Y<sub>4</sub>CoAg(110) slab (space group C2/c, no. 15), 13.5 Å thick by DFT-LDA → work function 3.37 eV
GdPdSb<sub>2</sub>(101) slab (space group P4/nmm, no. 129), 8.0 Å thick by r2SCAN meta-GGA → work function 4.47 eV
YPt<sub>5</sub>Al<sub>2</sub>(100) slab (space group I4/mmm, no. 139), 4.1 Å thick by r2SCAN+SOC → work function 4.38 eV
CaSc<sub>4</sub>Ga<sub>5</sub>(110) slab (space group P4/mmm, no. 123), 4.8 Å thick by DFT (PBEsol) → work function 3.51 eV
Zr<sub>3</sub>Pd<sub>5</sub>(110) slab (space group P4/mmm, no. 123), 7.3 Å thick by r2SCAN meta-GGA → work function 4.06 eV
Ta<sub>4</sub>IrCo(101) slab (space group P4/mcc, no. 124), 9.8 Å thick by optB86b-vdW → work function 4.60 eV
ZnGa<sub>4</sub>Al<sub>5</sub>(110) slab (space group P2/m, no. 10), 8.1 Å thick by HSE06 hybrid DFT → work function 4.30 eV
CrMnIrSi, (110) film, thickness of about 8 Å, with substitution of the outermost Cr by V by SOGGA (remark: doubtful) → work function 4.66 eV
VMo5 (space group Cmmm), (100) surface, 6.6 Å film by r2SCAN meta-GGA → work function 4.76 eV
Fe4Ni5 (space group Immm), (010) surface, 8.8 Å film by r2SCAN meta-GGA (remark: doubtful: a label or description may not fit the structure that was computed) → work function 4.12 eV
AgCuZn2 (space group R-3m), (11-20) surface, 4.1 Å film by vdW-DF-C09 → work function 3.71 eV
Sc<sub>4</sub>PdGa<sub>3</sub>(110) slab (space group P4/mmm, no. 123), 11.7 Å thick by optB88-vdW → work function 4.12 eV